{"formula": "Nb3ReOs2", "sg": "P-3m1", "case": "no spin", "xc": "r2SCAN meta-GGA", "calculated electronic band gap [eV]": 0.0}
{"formula": "GaZn2SbO6", "sg": "R3, no. 146", "xc": "r2SCAN meta-GGA", "calculated electronic band gap [eV]": 2.2}